Calculated properties

CdZnTe2 (P3m1)
functional: r²SCAN
heat of formation: -0.54 eV atom⁻¹

monoclinic GeSi2O6 (C2), Al(Si), 12.5% Al substitution
functional: GGA-PBE
M_tot per cell: 1.001 μB
highest spin moment of any atom: 0.165 μB

hexagonal Fe3Mn (P-6m2), (11-20) facet, d_slab = 3.7 Å
functional: GGA-PBEsol
remark: doubtful
surface formation energy: 3.86 J/m2

GeS2 (germanium disulphide), V(Ge)^× in a sheet, calculated in a cell of 36 atoms
functional: GGA-PBE
E_vac − E_VBM: 5.80 eV

hexagonal WS2 (tungsten(IV) sulfide) (P6_3/mmc), P(S), 1/16 substitution
functional: PBE+D3(BJ)
cell parameter a: 3.165 angstrom
c: 11.95 angstrom
doped-site bond distance d_avg, averaged over the 3 nearest neighbours: 2.417 angstrom
relative variation of the volume per atom: -0.818 %

trigonal InScYN3 (P3m1), Ga(In), 1/4 substitution
functional: r²SCAN
cell parameter a: 3.320 angstrom
c: 7.954 angstrom
doped-site bond distance d_avg, averaged over the 6 nearest neighbours: 2.269 angstrom
relative variation of the volume per atom: -1.971 %

rhombohedral Cd5SSe2Te2 (R3m), (11-20) facet, d_slab = 4.5 Å
functional: PW91
E_vac − E_VBM: 5.74 eV

trigonal Cu2AgNi (P-3m1), (10-10) facet, d_slab = 6.9 Å
functional: MACE-MPA-0 (machine-learned potential)
surface formation energy: 0.98 J/m2

CsCl-type RhSc, (110) facet, d_slab = 13.5 Å
functional: GGA-PBEsol
remark: doubtful
surface formation energy: 1.77 J/m2

orthorhombic MgB2Si2 (Pnnm), N(Si), 25% N substitution
functional: GGA-PBEsol
density of states within about 0.4 eV of the Fermi energy: 0.302 states/eV per atom

trigonal WNb2CN2 (P3m1), (11-20) facet, d_slab = 5.9 Å
functional: GGA-PBE
density of states within about 0.2 eV of the Fermi energy: 0.629 states/eV per atom

3R-gallium monoselenide, ultrathin sheet, 1-layer-thick film
functional: PET-OMAD-S+D3(BJ) (machine-learned potential)
heat of formation: -0.43 eV atom⁻¹